Relaxed structures from a DFT study of Si on Ge's site next to interstitial Li in Ge (Fd-3m); at the measured lattice

They can include metastable forms, forms that only their symmetry keeps from distorting, and reference structures, such as a clean host or a free molecule. Many lattices were held, and may come from another functional. Learned potentials proposed many of the starting structures, and made any amorphous part.

A supercell with the defect (215 Ge, 1 Li and 1 Si atoms, charge +1), relaxed in r2SCAN:
217
Lattice="-16.9712 0.0001 0 -0.0001 16.9732 0 0 0 -16.9735" pbc="T T T"
Ge -16.265 0.702 -16.265
Ge -10.607 0.702 -16.266
Ge -4.954 0.704 -16.263
Ge -13.424 3.523 -16.273
Ge -7.78 3.534 -16.263
Ge -2.132 3.528 -16.256
Ge -10.605 6.364 -16.265
Ge -4.953 6.361 -16.256
Ge -13.43 9.203 -16.256
Ge -7.783 9.194 -16.265
Ge -16.282 12.004 -16.283
Ge -10.607 12.024 -16.264
Ge -4.963 12.035 -16.273
Ge -13.44 14.847 -16.264
Ge -7.782 14.853 -16.265
Ge -2.124 14.854 -16.264
Ge -16.216 6.317 -16.216
Ge -2.145 9.269 -16.243
Ge -6.366 2.12 -14.851
Ge -0.707 2.115 -14.851
Ge -9.193 4.95 -14.851
Ge -12.015 7.78 -14.852
Ge -6.37 7.78 -14.852
Ge -14.853 10.615 -14.857
Ge -9.193 10.611 -14.851
Ge -12.02 13.439 -14.852
Ge -0.707 13.435 -14.861
Ge -14.849 16.265 -14.852
Ge -9.193 16.266 -14.851
Ge -3.537 16.266 -14.85
Ge -12.015 2.115 -14.849
Ge -14.809 4.91 -14.811
Ge -3.541 4.946 -14.846
Ge -0.707 7.788 -14.835
Ge -3.569 10.65 -14.818
Ge -6.37 13.444 -14.848
Ge -13.436 0.704 -13.435
Ge -7.781 0.705 -13.435
Ge -2.125 0.703 -13.434
Ge -16.274 3.522 -13.423
Ge -10.606 3.533 -13.435
Ge -4.956 3.53 -13.431
Ge -13.424 6.372 -13.423
Ge -7.782 6.362 -13.434
Ge -2.132 6.361 -13.434
Ge -16.255 9.203 -13.43
Ge -10.607 9.195 -13.434
Ge -4.959 9.184 -13.428
Ge -13.438 12.027 -13.438
Ge -7.782 12.023 -13.435
Ge -2.115 12.036 -13.424
Ge -16.264 14.846 -13.441
Ge -10.608 14.851 -13.436
Ge -4.953 14.853 -13.434
Ge -14.846 2.116 -12.017
Ge -9.192 2.121 -12.022
Ge -3.536 2.12 -12.021
Ge -12.014 4.947 -12.016
Ge -6.366 4.95 -12.021
Ge -0.707 4.954 -12.02
Ge -14.849 7.78 -12.017
Ge -9.193 7.781 -12.022
Ge -3.536 7.78 -12.017
Ge -12.023 10.611 -12.026
Ge -6.367 10.613 -12.021
Ge -0.707 10.61 -12.018
Ge -14.849 13.44 -12.023
Ge -9.193 13.439 -12.022
Ge -3.539 13.444 -12.016
Ge -12.02 16.266 -12.022
Ge -6.366 16.267 -12.022
Ge -0.707 16.262 -12.026
Ge -16.266 0.702 -10.607
Ge -10.608 0.706 -10.607
Ge -4.952 0.705 -10.606
Ge -13.436 3.534 -10.605
Ge -7.781 3.534 -10.606
Ge -2.124 3.534 -10.607
Ge -16.264 6.364 -10.604
Ge -10.606 6.365 -10.605
Ge -4.954 6.362 -10.605
Ge -13.434 9.196 -10.607
Ge -7.78 9.193 -10.607
Ge -2.123 9.194 -10.604
Ge -16.263 12.024 -10.607
Ge -10.609 12.023 -10.609
Ge -4.952 12.023 -10.605
Ge -13.436 14.852 -10.608
Ge -7.78 14.851 -10.607
Ge -2.122 14.853 -10.605
Ge -12.019 2.121 -9.194
Ge -6.365 2.121 -9.195
Ge -0.707 2.121 -9.194
Ge -9.193 4.95 -9.194
Ge -3.537 4.95 -9.194
Ge -14.848 4.95 -9.194
Ge -12.02 7.781 -9.195
Ge -6.365 7.781 -9.194
Ge -0.707 7.781 -9.194
Ge -14.847 10.611 -9.196
Ge -9.192 10.611 -9.195
Ge -3.536 10.611 -9.194
Ge -12.019 13.44 -9.196
Ge -6.365 13.439 -9.194
Ge -0.706 13.439 -9.195
Ge -14.848 16.267 -9.195
Ge -9.192 16.267 -9.195
Ge -3.536 16.266 -9.194
Ge -13.436 0.706 -7.78
Ge -7.78 0.706 -7.779
Ge -2.122 0.702 -7.779
Ge -16.264 3.535 -7.779
Ge -10.607 3.534 -7.779
Ge -4.952 3.533 -7.78
Ge -13.434 6.363 -7.78
Ge -7.783 6.364 -7.781
Ge -2.123 6.364 -7.782
Ge -16.264 9.195 -7.783
Ge -10.606 9.194 -7.78
Ge -4.953 9.195 -7.78
Ge -13.435 12.024 -7.781
Ge -7.778 12.023 -7.778
Ge -2.124 12.024 -7.78
Ge -16.265 14.854 -7.782
Ge -10.607 14.852 -7.78
Ge -4.952 14.851 -7.779
Ge -14.849 2.121 -6.367
Ge -9.193 2.121 -6.367
Ge -3.539 2.115 -6.372
Ge -6.371 4.948 -6.372
Ge -12.019 4.951 -6.367
Ge -0.707 4.955 -6.368
Ge -14.849 7.782 -6.372
Ge -9.192 7.781 -6.366
Ge -3.535 7.78 -6.371
Ge -12.017 10.614 -6.37
Ge -6.361 10.611 -6.363
Ge -0.706 10.61 -6.371
Ge -14.845 13.446 -6.373
Ge -9.191 13.44 -6.367
Ge -3.535 13.439 -6.366
Ge -12.019 16.268 -6.368
Ge -6.365 16.266 -6.367
Ge -0.707 16.263 -6.363
Ge -16.263 0.705 -4.952
Ge -10.607 0.706 -4.951
Ge -4.952 0.704 -4.95
Ge -13.433 3.532 -4.954
Ge -7.782 3.534 -4.951
Ge -2.114 3.523 -4.962
Ge -16.257 6.363 -4.951
Ge -10.607 6.363 -4.952
Ge -4.964 6.372 -4.963
Ge -13.426 9.185 -4.96
Ge -7.78 9.196 -4.952
Ge -2.132 9.203 -4.957
Ge -16.272 12.037 -4.963
Ge -10.605 12.024 -4.951
Ge -13.434 14.854 -4.952
Ge -7.779 14.851 -4.95
Ge -4.949 12.027 -4.948
Ge -2.124 14.847 -4.946
Ge -3.577 4.909 -3.577
Ge -0.707 7.789 -3.552
Ge -14.814 10.651 -3.572
Ge -12.019 2.121 -3.537
Ge -6.37 2.116 -3.54
Ge -0.707 2.116 -3.536
Ge -14.845 4.948 -3.541
Ge -9.193 4.95 -3.538
Ge -12.015 7.782 -3.537
Ge -6.37 7.78 -3.537
Ge -9.191 10.611 -3.538
Ge -3.531 10.615 -3.533
Ge -12.013 13.446 -3.541
Ge -6.364 13.439 -3.537
Ge -0.707 13.436 -3.529
Ge -14.847 16.267 -3.539
Ge -9.192 16.267 -3.538
Ge -3.536 16.265 -3.537
Ge -2.171 6.317 -2.17
Ge -13.434 0.705 -2.123
Ge -7.78 0.702 -2.119
Ge -2.123 0.702 -2.121
Ge -16.256 3.529 -2.13
Ge -10.608 3.535 -2.122
Ge -4.964 3.522 -2.112
Ge -13.435 6.363 -2.129
Ge -7.783 6.364 -2.121
Ge -10.604 9.195 -2.122
Ge -4.957 9.203 -2.131
Ge -16.239 9.27 -2.147
Ge -13.423 12.037 -2.114
Ge -7.781 12.024 -2.123
Ge -2.105 12.004 -2.104
Ge -4.947 14.846 -2.122
Ge -16.263 14.854 -2.123
Ge -10.605 14.854 -2.12
Ge -14.849 2.116 -0.708
Ge -9.193 2.121 -0.708
Ge -3.536 2.115 -0.707
Ge -0.708 4.927 -0.707
Ge -12.018 4.955 -0.708
Ge -6.367 4.954 -0.707
Ge -14.834 7.789 -0.707
Ge -9.192 7.781 -0.708
Ge -3.553 7.788 -0.708
Li -0.71 7.764 -0.705
Ge -12.015 10.61 -0.709
Ge -6.369 10.609 -0.708
Si -0.706 10.628 -0.709
Ge -14.857 13.436 -0.708
Ge -9.192 13.439 -0.708
Ge -3.526 13.435 -0.707
Ge -12.024 16.263 -0.708
Ge -6.361 16.262 -0.708
Ge -0.707 16.265 -0.708
